Calculated properties

KIr4ZnP4 (space group I-4m2, #119) | r²SCAN | D_calc 8.89 g/cm³ | E_compound − E_competing phases 138 meV per atom | crystal binding energy relative to isolated atoms 4.96 eV/atom | DOS at EF 0.34 per eV per atom
Nd2AlO3N (space group I4mm, #107) | PBE | D_calc 7.12 g/cm³ | E_compound − E_competing phases 72 meV per atom [experimental value: density 7.23 g/cm³ (tetragonal, X-ray density from lattice parameters)]
Rb2LiMoCl6 (space group R3, #146) | r²SCAN+U+rVV10 | D_calc 3.15 g/cm³ | E_compound − E_competing phases 25 meV per atom
Na3BeCl5 (space group Fm-3m) | r²SCAN+rVV10 | D_calc 1.85 g/cm³ | E_compound − E_competing phases 102 meV per atom | crystal binding energy relative to isolated atoms 3.45 eV/atom
Fe7O12 (space group Im-3, #204) | r²SCAN | D_calc 4.94 g/cm³ | E_compound − E_competing phases 116 meV per atom | crystal binding energy relative to isolated atoms 4.96 eV/atom
Fe2GaO4 (space group Fd-3m, #227) | r²SCAN | D_calc 5.55 g/cm³ | E_compound − E_competing phases 27 meV per atom | crystal binding energy relative to isolated atoms 5.10 eV/atom | DOS at EF 0.54 per eV per atom
SmBiTe (space group P4/nmm, #129) | r²SCAN+rVV10 | D_calc 8.86 g/cm³ | E_compound − E_competing phases -63 meV per atom | DOS at EF 0.14 per eV per atom
Cr4OS5 (space group C2, #5) | r²SCAN | D_calc 4.11 g/cm³ | crystal binding energy relative to isolated atoms 4.31 eV/atom
NbNi2Zn (space group Fm-3m, #225) | r²SCAN | D_calc 8.86 g/cm³ | E_compound − E_competing phases 32 meV per atom | crystal binding energy relative to isolated atoms 4.53 eV/atom | DOS at EF 0.96 per eV per atom
EuSi(PO4)2 (space group C2/m, #12) | r²SCAN | D_calc 4.38 g/cm³ | E_compound − E_competing phases 32 meV per atom | crystal binding energy relative to isolated atoms 5.81 eV/atom
CaNb2N4 (space group Pc, #7) | r²SCAN+rVV10 | D_calc 4.85 g/cm³ | E_compound − E_competing phases 10 meV per atom | crystal binding energy relative to isolated atoms 6.25 eV/atom
NiCr3O6 (space group P1, #1) | r²SCAN+U | D_calc 5.35 g/cm³
BaAl2Si2 (space group I4/mmm) | r²SCAN | D_calc 3.57 g/cm³ | E_compound − E_competing phases 12 meV per atom | crystal binding energy relative to isolated atoms 4.07 eV/atom | DOS at EF 0.19 per eV per atom
GdZrIr4 (space group F-43m, #216) | r²SCAN | D_calc 16.18 g/cm³ | E_compound − E_competing phases 93 meV per atom | crystal binding energy relative to isolated atoms 7.12 eV/atom | DOS at EF 0.62 per eV per atom
La2Ru3Ge5 (space group Ibam, #72) | r²SCAN | D_calc 8.40 g/cm³ | E_compound − E_competing phases 14 meV per atom | crystal binding energy relative to isolated atoms 5.30 eV/atom | DOS at EF 0.18 per eV per atom
Cs2ZrF6 (space group P-3m1, #164) | r²SCAN+rVV10 | D_calc 4.60 g/cm³ | E_compound − E_competing phases -58 meV per atom | crystal binding energy relative to isolated atoms 5.17 eV/atom
HgAu2Se2 (space group P41212, #92) | r²SCAN+rVV10 | D_calc 9.74 g/cm³ | E_compound − E_competing phases 51 meV per atom | crystal binding energy relative to isolated atoms 2.84 eV/atom
YAl3C3 (space group P63/mmc) | r²SCAN | D_calc 3.91 g/cm³ | crystal binding energy relative to isolated atoms 5.82 eV/atom
Mn2OF3 (space group Imma, #74) | r²SCAN+U | D_calc 4.24 g/cm³ | E_compound − E_competing phases 31 meV per atom
KMg(CO3)(HCO3)·H2O (space group P1, #1) | r²SCAN | D_calc 2.41 g/cm³ | E_compound − E_competing phases 42 meV per atom | crystal binding energy relative to isolated atoms 4.86 eV/atom
CaMgP2Se6 (space group Pc) | r²SCAN+rVV10 | D_calc 4.21 g/cm³ | crystal binding energy relative to isolated atoms 3.58 eV/atom
orthorhombic Mo2C | r²SCAN | D_calc 9.09 g/cm³ | E_compound − E_competing phases -27 meV per atom | crystal binding energy relative to isolated atoms 6.42 eV/atom | DOS at EF 0.51 per eV per atom [experimental value: density 8.9 g/cm³ (α); Mo2C (β, hexagonal, P63/mmc): cohesive energy 7.18 eV per atom (atomization energy from thermochemical data at 298 K)]
PbNi3O6 (space group P-1, #2) | r²SCAN+U | D_calc 6.76 g/cm³ | E_compound − E_competing phases 180 meV per atom
cinnabar-type HgO | r²SCAN+rVV10 | D_calc 11.21 g/cm³ | E_compound − E_competing phases -413 meV per atom | crystal binding energy relative to isolated atoms 2.24 eV/atom [experimental value: density 11.14 g/cm³ (trigonal); HgO (Pnma): cohesive energy 400 kJ/mol, or 2.07 eV per atom (heats of formation)]